Simulation summary

- disilazane adsorbed on hydroxylated α-Al2O3(0001), with 15.3 bridging OH per nm², coverage 0.73 per nm², intact: r2SCAN+rVV10 shortest N-H···O hydrogen bond length, from adsorbate H to acceptor O 2.02 Å, largest adsorption-induced change in N-H bond length 0.010 Å